Within r2SCAN meta-GGA, Sc2C3N6 [C2/m] is found to have an average nearest-neighbor distance around Sc (CN = 7) of 2.293 Å.